First-principles data

Calculations on the reaction Al* + 3 F* + en(g) → Al vacancy + AlF3(en)(g) (en = ethylenediamine) at a top Al atom (originally bonded to 6 F) on 6-fold site of α-AlF3(01-12) (cell area 1.92 nm²) with RPBE//r2SCAN+rVV10 (remark: not checked against measurements) yield an overall reaction energy per atom removed of 1.79 eV.
Calculations on the reaction Cu* + Cl* + HCOOH(g) → Cu vacancy + Cu(HCOO)(g) + HCl(g) at a top Cu atom (originally bonded to 3 Cl) on (110) CuCl surface (cell area 1.60 nm²) with RPBE//r2SCAN+rVV10 (remark: r2SCAN+rVV10 missed its lab check on which materials etch; the whole slab distorted, so it may not be the real surface) yield an overall reaction energy per atom removed of 2.36 eV.
Calculations on the reaction Hf* + 4 F* + NH3(g) → Hf vacancy + HfF3(NH2)(g) + HF(g) at a top Hf atom (originally bonded to 6 F) on (100) HfF4 surface (cell area 1.52 nm²) with r2SCAN+rVV10 (remark: this method missed its lab check on which materials etch) yield an overall reaction energy per atom removed of 4.84 eV.
With HSE06-D3(BJ)//r2SCAN+rVV10, we obtain for the etch reaction CuCl2(s) + Htfac(g) → CuCl(tfac)(g) + HCl(g) (tfac = trifluoroacetylacetonate) of bulk CuCl2 [C2/m] (remark: only r2SCAN+rVV10 has a lab check's verdict) an overall reaction energy per atom removed of 1.75 eV.
With RPBE//r2SCAN+rVV10, we obtain for the reaction La* + 3 Cl* + 3 Hdmae(g) → La vacancy + La(dmae)3(g) + 3 HCl(g) (dmae = 2-dimethylaminoethoxide) at a top La atom (originally bonded to 8 Cl) on LaCl3(10-10) (1.96 nm² cell) (remark: r2SCAN+rVV10 missed its lab check on which materials etch) an overall reaction energy per atom removed of 3.53 eV.
With ωB97M-V//r2SCAN+rVV10, we obtain for the etch reaction 1/2 Ga2O3(s) + 3 HCl(g) + CH3CN(g) → GaCl3(CH3CN)(g) + 1.5 H2O(g) of bulk Ga2O3 crystal [C2/m] (remark: only r2SCAN+rVV10 has a lab check's verdict) an overall reaction energy per atom removed of -0.88 eV.
Calculations on the reaction Hf* + 4 F* + 4 iPrOH(g) → Hf vacancy + Hf(OiPr)4(g) + 4 HF(g) at a top Hf atom (originally bonded to 6 F; already out on the surface, 6.3 Å from its lattice site) on fluorinated (-111) surface of monoclinic HfO2 with 18.3 F atoms per nm² (restructured surface, 1.31 nm² supercell) with rev-vdW-DF2//r2SCAN+rVV10 (remark: r2SCAN+rVV10 missed its lab check on which materials etch; the surface has many rebuilt forms, and lower ones may exist; the surface is metastable, as it has a lower form) yield an overall reaction energy per atom removed of 3.69 eV.
Calculations on the etch reaction SrF2(s) + PMe3(g) → SrF2(PMe3)(g) of bulk SrF2 crystal [Fm-3m] with rev-vdW-DF2//r2SCAN+rVV10 (remark: only r2SCAN+rVV10 has a lab check's verdict) yield an overall reaction energy per atom removed of 3.49 eV.
Calculations on the etch reaction ScF3(s) + CH3COOH(g) → ScF2(CH3COO)(g) + HF(g) of bulk ScF3 crystal [Pm-3m] with HSE06-D3(BJ)//r2SCAN+rVV10 (remark: only r2SCAN+rVV10 has a lab check's verdict) yield an overall reaction energy per atom removed of 3.22 eV.
With HSE06-D3(BJ)//r2SCAN+rVV10, we obtain for the reaction Ni* + 2 HCl(g) + TMEDA(g) → Ni vacancy holding 2 H + NiCl2(TMEDA)(g) (TMEDA = tetramethylethylenediamine) at a top Ni atom (originally bonded to 5 O) on (100)-oriented NiO with a clean surface (cell area 1.38 nm²) (remark: not checked against measurements) an overall reaction energy per atom removed of -1.65 eV.
Calculations on the reaction Sn* + 4 F* + 3 Hacnac(g) → Sn vacancy + SnF(acnac)3(g) + 3 HF(g) (acnac = 4-iminopent-2-en-2-olate) at a top Sn atom (originally bonded to 5 O and 1 F) on fluorinated rutile SnO2(110) (9.3 F/nm²) (cell area 1.29 nm²) with RPBE//r2SCAN+rVV10 (remark: r2SCAN+rVV10 missed its lab check on which materials etch; sensitive to the slab's thickness) yield an overall reaction energy per atom removed of 3.62 eV.
Calculations on the reaction Zr* + 4 F* + N2H4(g) → ZrF4(N2H4)(g) at the added Zr atom (originally bonded to 6 F) on β-ZrF4(100) with one extra ZrF4 unit (cell area 1.54 nm²) with rev-vdW-DF2//r2SCAN+rVV10 (remark: not checked against measurements) yield an overall reaction energy per atom removed of 0.36 eV.
With r2SCAN+rVV10, we obtain for the reaction Y* + 3 F* + CH4(g) → YF2(CH3)(g) + HF(g) at the added Y atom (originally bonded to 6 F) on (010) YF3 with one additional YF3 unit (cell area 1.66 nm²) (remark: this method missed its lab check on which materials etch) an overall reaction energy per atom removed of 6.23 eV.
With r2SCAN+rVV10, we obtain for the reaction Ni* + 2 Cl* + 2 THF(g) → NiCl2(THF)2(g) at the added Ni atom (originally bonded to 4 Cl) on (10-14) NiCl2 with one additional NiCl2 unit (cell area 1.44 nm²) (remark: not checked against measurements) an overall reaction energy per atom removed of -0.54 eV.
Calculations on the reaction Y* + 3 CH3OH(g) → Y vacancy holding 3 H + Y(OCH3)3(g) at a top Y atom (originally bonded to 5 O) on bare bixbyite Y2O3(111) (1.94 nm² cell) with HSE06-D3(BJ)//r2SCAN+rVV10 (remark: r2SCAN+rVV10 missed its lab check on which materials etch) yield an overall reaction energy per atom removed of 1.57 eV.
Calculations on the reaction Mn* + 2 Cl* + CH3COOH(g) → Mn vacancy + MnCl(CH3COO)(g) + HCl(g) at a top Mn atom (originally bonded to 5 Cl) on (10-14) MnCl2 surface (cell area 1.58 nm²) with rev-vdW-DF2//r2SCAN+rVV10 (remark: r2SCAN+rVV10 missed its lab check on which materials etch) yield an overall reaction energy per atom removed of 2.51 eV.
Calculations on the etch reaction SnF4(s) + 2 NH3(g) → SnF4(NH3)2(g) of bulk SnF4 crystal [I4/mmm] with r2SCAN+rVV10 yield an overall reaction energy per atom removed of -0.44 eV.
Calculations on the etch reaction NiF2(s) + C2H6(g) → NiF(C2H5)(g) + HF(g) of bulk NiF2 [P42/mnm] with RPBE//r2SCAN+rVV10 (remark: only r2SCAN+rVV10 has a lab check's verdict; another spin state is close in energy) yield an overall reaction energy per atom removed of 2.42 eV.